HSE06 hybrid DFT predicts that Al6PdLa2 (10-10) [P-3m1] (15.7 Å thin film) (remark: doubtful: it includes the strain energy of another functional's geometry) has an E_surf of 0.99 J/m2.
HSE06 hybrid DFT gives Cu2Pd3 (001) [P4/mmm] (9.0 Å thin film) (remark: doubtful: it includes the strain energy of another functional's geometry) an E_surf of 1.44 J/m2.